- (NH$_2$ + H)/Si(100)-(2×1) with one pair on every dimer and all pairs oriented alike along the row, band of the symmetric C-H stretch of CH3 bonded to N (3 modes per cell) at the reacting site after the step N-H* + Hf(NEtMe)4 → N-Hf(NEtMe)3* + HNEtMe, cell covering 1.2 square nanometres: rev-vdW-DF2 (remark: the product may have lower forms) mean length of the stretching bonds 1.111 Å
- α-cristobalite SiO$_2$(101) slab bearing 4.9 single silanols (≡Si-OH) per square nanometer of surface, band of the O-H stretch of OH bonded to Si (one mode per cell) at the reacting site after the step O-H* + HfCp2Cl2 → O-Hf(C5H5)2Cl* + HCl, cell covering 1.6 square nanometres: rev-vdW-DF2 (remark: the product may have lower forms) mean length of the stretching bonds 0.973 Å
- Ga$_2$O$_3$(010) (β phase, clean surface), band of the symmetric Mo-O stretch of O bonded to Ga and Mo (mixed with the Ga-O stretch of O bonded to Ga and Mo; one mode per cell) at the reacting site after the step MoO2Cl2 → MoO2Cl* + Cl*, cell covering 1.4 square nanometres: DFT-PBEsol (remark: other bonds also changed, which the equation doesn't show; the product may have lower forms) mean length of the stretching bonds 1.802 Å
- bare Ge(100), with buckled dimers (p(2×2)), band of the Ge-Cl stretch of Cl bonded to Ge (one mode per cell) at the reacting site before the step MoO2Cl* → MoO2* + Cl* (earlier: MoO2Cl2 dissociates at its bond to Cl), 1.3 nm² cell: r²SCAN+rVV10 mean length of the stretching bonds 2.191 Å, Cartesian force constant between the bond's two atoms (along the bond) 11.3 eV/Å²
- hydroxylated alpha-Al$_2$O$_3$ (0001) carrying 15.3 × 10¹⁴ bridging OH/cm², band of the C-O stretch of CO bonded to Ru (the lower in wavenumber of 2 such; one mode per cell) at the reacting site after the step Ru(dmbd)(CO)3 → Ru(dmbd)(CO)2* + CO (dmbd = 2,3-dimethylbutadiene), cell covering 1.4 square nanometres: r²SCAN+rVV10 (remark: the product may have lower forms) mean length of the stretching bonds 1.158 Å, Cartesian force constant between the bond's two atoms (along the bond) 95.1 eV/Å²
- bare GaN(10-10), band of the antisymmetric N-C stretch of CH3 bonded to N (mixed with the rock of CH3 bonded to N; the lower in wavenumber of 2 such; 3 modes per cell) at the reacting site after the step Hf(NMe2)4 → Hf(NMe2)3* + NMe2*, cell covering 1.0 square nanometres: r²SCAN+rVV10 (remark: the product may have lower forms) mean length of the stretching bonds 1.471 Å, Cartesian force constant between the bond's two atoms (along the bond) 18.0 eV/Å², share of the named motion in the band 50 %
- pristine Ir(111), band of the antisymmetric C-H stretch of CH3 bonded to Al (2 modes per cell) at the reacting site before the step Cl* + AlMe2* → AlMe2Cl (earlier: AlMe2Cl monomer dissociates at its bond to Cl), cell covering 1.0 square nanometres: rev-vdW-DF2 mean length of the stretching bonds 1.103 Å
- pristine Ru(0001), band of the C-O stretch of CO bonded to W (the lower in wavenumber of 2 such; 2 modes per cell) at the reacting site after the step W(CO)6 → W(CO)5* + CO*, cell covering 1.0 square nanometres: DFT-PBEsol (remark: the product may have lower forms) mean length of the stretching bonds 1.153 Å
- pristine Mo(110), band of the antisymmetric C-H stretch of CH3 bonded to O (2 modes per cell) at the reacting site before the step OMe* → H2C=O* + H* (earlier: OMe is adsorbed alone), cell covering 1.1 square nanometres: rev-vdW-DF2 mean length of the stretching bonds 1.101 Å
- amorphous InGaZnO$_4$ surface carrying 6.9 × 10¹⁴ OH/cm², band of the C-C stretch of CH3 bonded to C (mixed with the rock of CH3 bonded to C; antisymmetric N-C stretch of CH2 bonded to C and N; the higher in wavenumber of 2 such; one mode per cell) at the reacting site before the step O-SiH2(NEt2)* + H2O → O-SiH2(OH)* + HNEt2 (earlier: SiH2(NEt2)2 binds at O-H and loses NEt2 as HNEt2), cell covering 1.2 square nanometres: rev-vdW-DF2 (remark: one small patch, and a learned potential made the glass) mean length of the stretching bonds 1.526 Å
- hydroxylated m-HfO$_2$(-111) surface (OH coverage: 2.3 nm⁻² terminal, 2.3 nm⁻² bridging), band of the Hf-O stretch of OH bonded to two Hf (mixed with the bend of OH bonded to two Hf; antisymmetric Hf-O stretch of O bonded to four Hf; the lower in wavenumber of 2 such; one mode per cell) at the reacting site before the step O-H* + O-Hf(OH)3* → (O)2Hf(OH)2* + H2O (earlier: HfCl4 binds at O-H and loses Cl as HCl, then H2O replaces the grafted group's Cl with OH, releasing HCl (three times)), cell covering 1.3 square nanometres: rev-vdW-DF2 mean length of the stretching bonds 2.186 Å
- bare InP(110), band of the P-Si stretch of Si bonded to three C and P (one mode per cell) at the reacting site after the step SiMe3(NMe2) → SiMe3* + NMe2*, 1.5 nm² cell: rev-vdW-DF2 (remark: the product may have lower forms) mean length of the stretching bonds 2.287 Å
- β-Si3N4(0001) with 6.0 NH2 and 6.0 NH per nm², band of the antisymmetric N-H stretch of weakly hydrogen-bonded NH2 bonded to Si (one mode per cell) at the reacting site after the step N-H* + Ru(EtCp)(dmpd) → N-Ru(EtCp)* + Hdmpd (dmpd = 2,4-dimethylpentadienyl), 1.5 nm² cell: DFT-PBEsol (remark: the product may have lower forms) mean length of the stretching bonds 1.022 Å
- clean Si$_{0.25}$Ge$_{0.75}$(001) (2 × 1), band of the Si-P stretch of PH2 bonded to Si (mixed with the motion of the slab's own bonds; one mode per cell) at the reacting site after the step PH3(g) → PH2* + H* (at the two atoms of one dimer (bare Si and bare Si)), cell covering 2.5 square nanometres: DFT-PBEsol (remark: the product may have lower forms) mean length of the stretching bonds 2.272 Å
- pristine W(110), band of the C-C stretch of CH bonded to two C and W (the 2nd highest in wavenumber of 3 such; one mode per cell) at the reacting site after the step aniline → NHPh* + H* (aniline dissociates at a bond to H), cell covering 1.1 square nanometres: rev-vdW-DF2 (remark: the product may have lower forms) mean length of the stretching bonds 1.463 Å
- hydrogen-covered (100) face of Si$_{0.5}$Ge$_{0.5}$ (2×1 phase, one H bound to each dimer atom), band of the symmetric C-H stretch of CH3 bonded to N (2 modes per cell) at the reacting site after the step Si-H* + Hf(NEtMe)4 → Si-Hf(NEtMe)3* + HNEtMe, cell covering 1.2 square nanometres: rev-vdW-DF2 (remark: one random arrangement of the alloy; the product may have lower forms) mean length of the stretching bonds 1.111 Å